C2H5N9O (P2_1/c) / r²SCAN+rVV10 / valence-band separation Ev1 − Ev2 0.00 eV
C8H17N5O5Zn (C2) / r²SCAN+rVV10 / valence-band separation Ev1 − Ev2 0.15 eV
CsAcMo2O8 (P-3m1) / r2SCAN meta-GGA / valence-band separation Ev1 − Ev2 0.00 eV
C15H17N3O (P-1) / r²SCAN+rVV10 / valence-band separation Ev1 − Ev2 0.03 eV